zincite (ZnO), potassium substituting for zinc, q = -1 by HSE06 → smallest eigenvalue of the on-site force-constant matrix of K 6.9 eV/Å², on-site force constant of K along the intermediate principal axis 7.3 eV/Å², maximum principal value of the onsite force-constant tensor Φ<sub>ii</sub> of the potassium atom 7.3 eV/Å²